Computed values

We ran DFT-r2SCAN on interstitial O paired with F sitting off-centre in the Al vacancy in Al (space group Fm-3m) (supercell, N_sites = 108) (remark: not checked against measurements; may include binding to the vacancy beside F; the interaction reaches far, so further shells and periodic images may matter; only an order of magnitude, with no vibrational entropy) and found that its base-10 logarithm of the mass-action constant for pair formation at 100 °C (dilute solution, concentrations per host atom) is 5.0 and its base-10 logarithm of the mass-action constant for pair formation at 400 °C (dilute solution, concentrations per host atom) is 3.0.

We ran DFT-HSE06 on oxygen vacancy (V_O) close to the interface between amorphous Al2O3 and amorphous InGaZnO4 (2.5 Å into the amorphous InGaZnO4 from interface 2, total charge +1, reaction: H in the O vacancy → the vacancy + H on a nearby anion) (remark: one path at one site in one model; an end point may not be fully relaxed; may include a change elsewhere in the stack; the path dips below its start; the products have a lower arrangement; not checked against measurements) and found that its reaction energy ΔE_r (E_FS − E_IS) is 0.86 eV.

When an O atom (bonded to 2 In and 1 Zn; 2.29 Å from the defect) at an O vacancy (charge +2; the missing O was bonded to 1 In, 1 Ga and 2 Zn; nearest metals Zn at 1.7 Å, Zn at 2.1 Å, Ga at 2.3 Å, In at 2.7 Å and Zn at 3.1 Å) in amorphous oxide with a metal composition of In:Ga:Zn = 1:1:4 is calculated with DFT-r2SCAN (remark: not checked against measurements; a learned potential made the glass; without the cell's charged background, about 0.2 eV higher per unit of positive charge; with the core hole its sign may differ), the O 1s XPS binding energy shift (initial-state approximation) referenced to the mean of all O sites in the defect-free film is -0.65 eV and the change in the atom's initial-state O 1s binding energy on introducing the defect is -0.02 eV.

When zinc-blende SiC (3C, F-43m) with 6.25% In substitution on the Si sublattice (3.0×10²¹ dopants/cm³) (neutral dopants arranged periodically, fixed undoped r2SCAN cell, without spin-orbit interaction) is calculated with DFT-r2SCAN (remark: the same calculation in HSE06 missed its lab check), the calculated Δ(E_C − E_V) of the pristine host with the same density p of jellium-compensated holes is 0.077 eV, the optical effective mass of the undoped host with the same number of holes in a jellium background is 0.740 m0 and the ħω_p (unscreened, undoped host with jellium background, equal hole density) is 2.37 eV.